Simulation summary

α-cristobalite SiO2(101) with 4.9 NH2 per nm², etch step (*O)3Si(NH2) + HF(g) + NH3(g) → (*O)2SiF(NH2) + *OH + NH3(g) (HF breaking the Si-O back bond, with NH3 as the proton's relay), 1.63 nm² surface cell
functional: RPBE//r²SCAN+rVV10
remark: not checked against measurements; the surface is metastable, as it has a lower form
co-adsorption energy of both molecules before reaction (negative if bound): -0.57 eV
reaction energy (from the separated reactants to the separated products): 0.47 eV
reaction energy (from the separated reactants to the separated products, at the best site found): -0.13 eV
reaction energy (from the separated reactants to the adsorbed products, before desorption): 0.67 eV

Si(100)-(2×1), with one H on each dimer atom, etch step (*Si)2(*SiH)SiF + HF(g) + H2O(g) → (*Si)2SiF2 + *SiH2 + H2O(g) (HF breaking the Si-Si dimer bond, with H2O as the proton's relay; doped with As; As in place of a subsurface Si, two bonds from the site), 1.18 nm² cell
functional: HSE06-D3(BJ)//r²SCAN+rVV10
remark: not checked against measurements; a state is metallic, and so sensitive to the k-mesh; its electronic state is in doubt
co-adsorption energy of both molecules before reaction (negative if bound): -0.74 eV

(2×1)-reconstructed Si0.5Ge0.5(100) surface with each dimer atom terminated by one hydrogen atom, etch step (*Ge)2(*GeH)Si(OH) + H2O(g) + H2O(g) → (*Ge)2Si(OH)2 + *GeH2 + H2O(g) (H2O breaking the Si-Ge dimer bond, with a second H2O as the proton's relay), cleavage of the 2.46 Å bond of the Si initially coordinated by O at 1.66 Å and Ge at 2.39, 2.39 and 2.46 Å, cell area 1.22 nm²
functional: HSE06-D3(BJ)//r²SCAN+rVV10 with a ωB97M-V cluster correction
remark: not checked against measurements; one random arrangement of the alloy
co-adsorption energy of both molecules before reaction (negative if bound): -0.84 eV
reaction energy (from the separated reactants to the separated products): -1.04 eV
reaction energy (from the separated reactants to the adsorbed products, before desorption): -1.24 eV
desorption energy of the gaseous product: 0.20 eV

amorphous Si3N4 with NH2 and NH surface densities of 4.3 and 4.3 nm⁻², etch step (*N)3Si(NH2) + HF(g) + H2O(g) → (*N)2SiF(NH2) + *NH + H2O(g) (HF breaking the Si-N back bond, with H2O as the proton's relay), surface Si with pre-reaction bonds to N of 1.72, 1.75, 1.77 and 1.77 Å, of which the 1.77 Å one breaks, lateral cell area 1.16 nm²
functional: HSE06-D3(BJ)//r²SCAN+rVV10
remark: not checked against measurements; one patch of a glass that a learned potential made; one site of one small amorphous model; the surface is metastable, as it has a lower form
co-adsorption energy of both molecules before reaction (negative if bound): -1.31 eV